Computed values

Crystal; Symmetry; System; Method; Remark; Surface energy [J/m2]
Zr2PdAl; P4/mmm; (110) surface, 6.4 Å film; PBEsol; -; 1.7
RuCuAl3; I4mm, #107; (110) slab, 4.4 Å film; r2SCAN; -; 1.5
Ti4Ir3; P63/m; (0001) surface, 11.0 Å film; HSE12s; doubtful: it includes the strain energy of another functional's geometry; 2.5
Hf2Zr3N4; P-3m1, #164; (10-11) slab, 10.9 Å film; r2SCAN; -; 2.2
Y3Ni2Si2; Immm, #71; (010) slab, 4.1 Å film; HSE06; doubtful: it includes the strain energy of another functional's geometry; 1.5
Pt5Ni4; I4/mmm, #139; (110) slab, 5.7 Å film; MEAM (force field); -; 2.1
TmAuSn; F-43m, #216; (110) slab, 4.7 Å film; PBEsol+SOC; -; 1.0
Zr2TaRh; P4/mmm; (110) surface, 7.0 Å film; LDA; doubtful: it includes the strain energy of another functional's geometry; 2.4
Pb4SnSe2Te3; C2/m; (010) surface, 8.9 Å film; SevenNet-l3i5 (machine-learned potential); -; 0.2
Mn2Ga2Sn; P-3m1, #164; (10-10) slab, 11.3 Å film; r2SCAN; -; 0.8
TiTaFeCo; F-43m, #216; (110) slab, 8.4 Å film; r2SCAN; doubtful; 2.6
HfMoGe; Pnma; (001) surface, 12.4 Å film; rev-vdW-DF2; doubtful: it includes the strain energy of another functional's geometry; 2.3